First-principles data

Task: estimate the PBEsol on r²SCAN+rVV10 geometries result for a vacuum-separated HfO2 (-111) slab containing 6 cation layers and constructed from the monoclinic structure (space group P21/c) (bare, doped with 1 Be for Hf and 1 O vacancy per 44 Å² cell, dopants in the second cation layer) (remark: the same calculation in r2SCAN+rVV10 missed its lab check; includes a move of the O vacancy to the surface).
Answer: segregation energy of Be from the film's middle, negative if favorable -0.534 eV per Be